Calculated properties

RPBE gives a Ge dangling bond (backed by two Ge and one O) near the interface of HfO2 on Ge(001) (0.4 Å into the Ge from interface 2, the lower (001) face of Ge against HfO2, total charge 0, reaction: Ge-H + H2O → Ge-OH + H2) (remark: one path at one site in one model; an end point may not be fully relaxed; may include a change elsewhere in the stack; not checked against measurements) a ΔE of the final state (reference: passivated site alone at q = 0 and free H2O) of 0.56 eV.